## clean NiO(100) surface, reaction Ni(HCOO)2* + 2 H* (on O) → Ni vacancy holding 2 H + Ni(HCOO)2(g) at a top Ni atom (originally bonded to 5 O), 1.38 nm² cell
HSE06-D3(BJ)//r2SCAN+rVV10 results
remark: not checked against measurements; another spin state is close in energy
desorption energy of the etch product: 3.21 eV